Computed values

PaScOs2 (space group Fm-3m) was studied in r2SCAN, where its mass per unit volume equals 14.56 g/cm^3, its energy relative to competing phases equals 128 meV per atom, its cohesive energy Ec equals 7.03 eV atom⁻¹ and its density of states at the Fermi level equals 0.77 per eV per atom.